Simulation summary

amorphous InGaZnO₄ (a-InGaZnO₄), O atom (bonded to 1 In, 1 Ga and 2 Zn; 3.98 Å from the defect) at an O vacancy holding one H (charge +1; as H on metal; the missing O was bonded to 2 Ga and 1 Zn; nearest metals Ga at 1.8 Å, Zn at 2.0 Å, Ga at 2.8 Å, Zn at 3.2 Å and In at 3.3 Å)
functional: r2SCAN
remark: not checked against measurements; a learned potential made the glass; without the cell's charged background, about 0.2 eV higher per unit of positive charge; with the core hole its sign may differ
O 1s binding energy shift without final-state effects, relative to the O average in the defect-free film: 0.20 eV
ΔE_B(O 1s, initial state) with respect to the same site in the defect-free cell: 0.03 eV